DFT results

AlTi4C3 (space group P63/mmc); r²SCAN; total magnetic moment per atom: 0.00 Bohr magnetons per atom
SnCdHgS4 (space group I-4); r2SCAN+rVV10; total magnetic moment per atom: 0.00 Bohr magnetons per atom
Nb5Ti2Hf3O15N5 (space group P21); HSE; total magnetic moment per atom: 0.00 Bohr magnetons per atom
AgMnVO5 (space group Pbam); r2SCAN+U; total magnetic moment per atom: 0.00 Bohr magnetons per atom
UCaO4 (space group R-3m); r2SCAN+U; total magnetic moment per atom: 0.00 Bohr magnetons per atom
PbGeAs2 (space group I-42d); HSE06+D3; total magnetic moment per atom: 0.00 Bohr magnetons per atom
Na4WO5 (space group P-1); r2SCAN+U; total magnetic moment per atom: 0.00 Bohr magnetons per atom
CuLiAsP3 (space group P-1); r2SCAN+rVV10; total magnetic moment per atom: 0.00 Bohr magnetons per atom
InTl3Sb2Te2Se4 (space group P-3m1); r2SCANh; total magnetic moment per atom: 0.00 Bohr magnetons per atom
NbSiO4 (space group I41/amd); r²SCAN; total magnetic moment per atom: 0.00 Bohr magnetons per atom
Ba2MgH2O2 (space group I4/mmm); HSE; total magnetic moment per atom: 0.00 Bohr magnetons per atom
Al2Cu2LaSr3O10 (space group P21); r²SCAN; total magnetic moment per atom: 0.00 Bohr magnetons per atom
VS3 (space group Pnnm); r²SCAN; total magnetic moment per atom: 0.00 Bohr magnetons per atom
V2Li2SeS3 (space group Pmc21); r2SCAN+rVV10; total magnetic moment per atom: 0.00 Bohr magnetons per atom
ScNb4C4N (space group I4/mmm); r²SCAN; total magnetic moment per atom: 0.00 Bohr magnetons per atom
NaTe2 (space group I4/mmm); r2SCAN+rVV10; total magnetic moment per atom: 0.00 Bohr magnetons per atom
InCsTe2 (space group I-4m2); r²SCAN; total magnetic moment per atom: 0.00 Bohr magnetons per atom
TiNiBa2O5 (space group P4/mmm); r2SCAN+rVV10; total magnetic moment per atom: 0.00 Bohr magnetons per atom
ReCr3B8 (space group Pm); r²SCAN; total magnetic moment per atom: 0.00 Bohr magnetons per atom
Mg2Sr2As3 (space group C2/m); r2SCAN+rVV10; total magnetic moment per atom: 0.00 Bohr magnetons per atom
Al2TaHf3C2 (space group P3m1); r²SCAN; total magnetic moment per atom: 0.00 Bohr magnetons per atom
AlZn2Ta (space group P4/mmm); r²SCAN; total magnetic moment per atom: 0.00 Bohr magnetons per atom
Al2NiLi (space group Fm-3m); r²SCAN; total magnetic moment per atom: 0.00 Bohr magnetons per atom
IrMgB4 (space group Pbam); r²SCAN; total magnetic moment per atom: 0.00 Bohr magnetons per atom